DFT results

ferroelectric LiNbO3 in R3c, interstitial Fe / DFT-HSE06 (remark: the guest may have taken a host atom's site; this charge state isn't settled) / Fe–O nearest-neighbour bond length for charge +4 1.81 Å / Fe–O nearest-neighbour bond length for charge +3 1.96 Å / Fe–O nearest-neighbour bond length for charge +2 2.06 Å / Fe–O nearest-neighbour bond length for charge +1 2.03 Å / Fe–O nearest-neighbour bond length for charge 0 2.02 Å